Relaxed structures from a DFT study of the aqueous cleavage of the Si-Ge bond of Si(GeH3)3-GeH3 (a cluster model of SiGe) by F⁻ with NH4⁺; 3 further explicit waters, its parts already together

They can include metastable forms and fragments. Learned potentials proposed many of the starting structures.

The reactants' complex (1 F, 4 Ge, 22 H, 1 N, 3 O and 1 Si atoms, singlet), relaxed in B3LYP-D4 in a continuum of water:
32
pbc="F F F"
Ge -0.613 0.978 -1.501
Si -1.653 0.924 0.651
Ge -3.642 2.249 0.587
Ge -0.133 1.834 2.257
Ge -2.227 -1.317 1.264
F 3.554 -0.737 -0.908
N 1.766 -1.664 0.759
O 0.125 -2.715 -1.321
O 3.2 1.75 -0.147
O 2.169 -1.723 -2.872
H 0.855 0.53 -1.417
H -1.349 0.051 -2.493
H -0.645 2.413 -2.071
H -4.344 2.251 1.962
H -4.637 1.696 -0.457
H -3.315 3.709 0.21
H 1.091 0.909 2.432
H -0.805 1.996 3.637
H 0.384 3.217 1.806
H -2.792 -2.085 0.05
H -3.308 -1.308 2.368
H -1.009 -2.094 1.802
H 1.027 -2.054 0.136
H 1.378 -0.905 1.328
H 2.552 -1.291 0.142
H 2.114 -2.399 1.382
H 0.779 -2.35 -1.969
H -0.699 -2.233 -1.489
H 2.238 1.841 -0.078
H 3.335 0.815 -0.46
H 2.727 -1.3 -2.158
H 1.877 -0.989 -3.433

The products' complex (1 F, 4 Ge, 22 H, 1 N, 3 O and 1 Si atoms, singlet), relaxed in B3LYP-D4 in a continuum of water:
32
pbc="F F F"
Ge 1.56 -2.483 -1.731
Si -0.423 -1.131 -1.84
Ge -2.515 -1.983 -1.029
Ge -0.355 1.083 -2.765
Ge 1.011 -0.383 3.456
F -0.747 -1.735 -3.507
N -1.542 1.588 0.934
O -0.061 -0.429 -0.147
O 0.706 3.307 1.17
O 2.088 1.177 0.138
H 2.82 -1.684 -2.157
H 1.852 -2.977 -0.289
H 1.533 -3.742 -2.635
H -2.32 -2.843 0.249
H -3.332 -2.85 -2.021
H -3.451 -0.823 -0.593
H 0.853 1.263 -3.721
H -0.269 2.238 -1.738
H -1.61 1.365 -3.632
H 0.319 -1.509 2.667
H 0.224 0.926 3.286
H 1.057 -0.765 4.946
H -0.826 2.331 1.1
H -2.262 1.932 0.291
H -1.043 0.755 0.509
H -1.981 1.322 1.821
H 0.025 -1.102 0.546
H 1.323 0.549 0.024
H 2.446 -0.197 2.932
H 0.989 3.456 2.085
H 1.288 2.577 0.836
H 2.644 0.766 0.816

An intermediate (1 F, 4 Ge, 22 H, 1 N, 3 O and 1 Si atoms, singlet), relaxed in B3LYP-D4 in a continuum of water:
32
pbc="F F F"
Ge -3.909 -0.133 -0.714
Si -1.55 -0.029 -0.3
Ge -1.175 -1.755 -2.166
Ge -0.211 1.561 -1.497
Ge -0.608 -1.543 1.3
F -1.837 1.255 1.024
N 2.719 -1.221 -1.137
O 2.093 0.704 2.922
O -0.212 2.154 2.919
O 2.999 1.052 0.388
H -4.221 0.139 -2.207
H -4.77 0.857 0.111
H -4.453 -1.553 -0.416
H -1.451 -1.249 -3.623
H -1.998 -3.088 -2.115
H 0.293 -2.302 -2.304
H -1.087 2.347 -2.507
H 0.914 0.902 -2.332
H 0.467 2.622 -0.592
H -1.316 -2.918 1.212
H -0.714 -1.079 2.775
H 0.889 -1.819 1.028
H 2.773 -0.342 -0.549
H 3.045 -2.024 -0.588
H 1.751 -1.398 -1.44
H 3.314 -1.12 -1.968
H 2.683 1.114 3.572
H 2.676 0.933 1.32
H 1.259 1.241 2.955
H -0.031 3.079 2.694
H 2.474 1.787 0.035
H -0.806 1.828 2.199

An intermediate (1 F, 4 Ge, 22 H, 1 N, 3 O and 1 Si atoms, singlet), relaxed in B3LYP-D4 in a continuum of water:
32
pbc="F F F"
Ge -0.45 -2.075 -2.069
Si -0.82 -2.339 0.287
Ge 0.502 -4.068 1.292
Ge -1.019 -0.343 1.601
Ge 2.612 -0.637 0.137
F -2.379 -2.96 0.361
N -1.386 1.866 -1.531
O 0.678 3.866 0.874
O -2.013 3.342 0.783
O 1.409 2.203 -1.224
H 0.667 -3.027 -2.545
H -1.737 -2.421 -2.854
H -0.037 -0.639 -2.445
H -0.402 -5.252 1.718
H 1.558 -4.612 0.309
H 1.232 -3.556 2.551
H -2.478 0.168 1.561
H -0.104 0.791 1.11
H -0.668 -0.64 3.076
H 1.288 -1.573 0.122
H 2.759 -0.722 1.73
H 3.606 -1.861 -0.145
H -1.654 0.879 -1.456
H -1.747 2.397 -0.701
H -0.344 1.942 -1.539
H -1.774 2.254 -2.397
H 1.13 3.555 1.672
H 1.012 3.286 0.149
H -2.237 2.69 1.465
H -1.055 3.547 0.929
H 1.977 2.554 -1.928
H 1.873 1.384 -0.893
